First-principles data

[DFT-PBEsol] asymmetric 50.1° grain boundary (2 -3 0)/(-2 8 -7) (Σ39) in fcc Rh (remark: not checked against measurements): E_GB = 1.74 J/m²
[DFT-PBEsol] CSL Σ3 asymmetric tilt grain boundary (11 11 -7)/(-1 -1 17), common axis [1-10], in fcc copper (remark: the same calculation in r2SCAN missed its lab check): E_GB = 0.666 J/m²
[RPBE] Σ57 STGB with boundary plane (871) and tilt axis [-111] in bcc molybdenum (remark: the same calculation in r2SCAN missed its lab check): E_GB = 1.418 J/m²
[DFT (r2SCAN)] Σ11 (113)[1-10] symmetric tilt grain boundary in bcc Ta (remark: this method missed its lab check): E_GB = 1.361 J/m², excess volume per unit area = 0.24 Å
[DFT (r2SCAN)] the Σ13 (320)[001] symmetric tilt grain boundary in rock-salt TiN (remark: not checked against measurements): E_GB = 2.097 J/m², excess volume per unit area = 0.46 Å
[DFT (r2SCAN)] the (31-44) twin boundary in WC-type MoP (remark: not checked against measurements): E_GB = 1.652 J/m², excess volume per unit area = 0.30 Å
[DFT-PBEsol] [111] asymmetric tilt GB, 8.9°, (0 1 -1)/(1 5 -6), in fcc Ir (remark: not checked against measurements): E_GB = 1.53 J/m²
[hybrid DFT (HSE06)] the Σ7 (321)[-111] symmetric tilt grain boundary in rock-salt MgO (remark: not checked against measurements): E_GB = 2.525 J/m²
[DFT (r2SCAN)] (311) twin plane boundary in C11b-phase MoSi2 (remark: not checked against measurements): E_GB = 2.256 J/m², excess volume per unit area = 0.27 Å
[RPBE] Σ13 (431)[-111] symmetric tilt grain boundary in fluorite NiSi2 (remark: not checked against measurements): E_GB = 0.850 J/m²
[RPBE] Σ11 (110) twist grain boundary in bcc W (remark: the same calculation in r2SCAN missed its lab check): E_GB = 1.272 J/m²
[RPBE] [001] symmetric tilt boundary Σ17(410) in Au (fcc) (remark: the same calculation in r2SCAN missed its lab check): E_GB = 0.352 J/m²
[DFT (r2SCAN)] asymmetrical tilt grain boundary Σ3 (771)/(113), rotation axis [1-10], in fcc Al (remark: this method missed its lab check): E_GB = 0.326 J/m², excess volume per unit area = 0.18 Å
[DFT (r2SCAN)] the Σ3 (110)/(114)[1-10] asymmetric tilt grain boundary in CsCl-type RuAl (remark: not checked against measurements): E_GB = 1.485 J/m², excess volume per unit area = 0.33 Å
[RPBE] Σ51 (551)[1-10] symmetric tilt grain boundary in rock-salt TaC (remark: not checked against measurements): E_GB = 1.765 J/m²
[RPBE] Σ17 (530)[001] symmetric tilt grain boundary in CsCl-type IrAl (remark: not checked against measurements): E_GB = 1.281 J/m²
[RPBE] asymmetric 38.8° grain boundary (-8 -11 10)/(16 -5 -2) (Σ95) in CsCl-type NiAl (remark: not checked against measurements): E_GB = 1.04 J/m²
[DFT (r2SCAN)] Σ27 (552)[1-10] symmetric tilt grain boundary in bcc Nb (remark: this method missed its lab check): E_GB = 1.224 J/m², excess volume per unit area = 0.13 Å
[RPBE] Σ33 (441)[1-10] STGB in FCC Ag (remark: the same calculation in r2SCAN missed its lab check; a lower structure may exist; may depend on the cell's size): E_GB = 0.377 J/m²